Computed values

According to DFT (LDA), ordered In0.25Ga0.25Al0.5N (P-42m, No. 111) has an E_form of -1.02 eV/atom.